Simulation summary

Calculations on Sc5Pt9Si7 (P-6) (r2SCAN structure) with DFT-r2SCAN yield a ballistic conductance per unit area across the (0001) plane of 0.148 ×10¹⁵ S/m², a ballistic conductance per unit area across the (10-10) plane of 0.0861 ×10¹⁵ S/m², a ballistic conductance per unit area across the (11-20) plane of 0.0864 ×10¹⁵ S/m² and a ballistic conductance per unit area across the (10-11) plane of 0.140 ×10¹⁵ S/m².
Calculations on dipalladium silicide (Pd2Si) (P-62m, No. 189) with LAK (remark: not checked against measurements) yield a ballistic conductance per unit area across the (0001) plane of 0.486 ×10¹⁵ S/m², a ballistic conductance per unit area across the (10-10) plane of 0.368 ×10¹⁵ S/m², a ballistic conductance per unit area across the (11-20) plane of 0.377 ×10¹⁵ S/m², a ballistic conductance per unit area across the (10-11) plane of 0.448 ×10¹⁵ S/m² and an average Sharvin conductance per unit area over all plane orientations of 0.409 ×10¹⁵ S/m².
Calculations on YRh2Ge2 (I4/mmm, No. 139) (r2SCAN lattice parameters and atomic positions) with r2SCAN+SOC yield a ballistic conductance per unit area across the (001) plane of 0.558 ×10¹⁵ S/m², a ballistic conductance per unit area across the (100) plane of 0.401 ×10¹⁵ S/m², a ballistic conductance per unit area across the (110) plane of 0.388 ×10¹⁵ S/m², a ballistic conductance per unit area across the (101) plane of 0.427 ×10¹⁵ S/m² and a ballistic conductance per unit area across the (111) plane of 0.412 ×10¹⁵ S/m².
Calculations on bcc wolfram (r2SCAN lattice parameters and atomic positions) with LAK yield a ballistic conductance per unit area across the (001) plane of 0.781 ×10¹⁵ S/m², a ballistic conductance per unit area across the (110) plane of 0.698 ×10¹⁵ S/m² and a ballistic conductance per unit area across the (111) plane of 0.736 ×10¹⁵ S/m².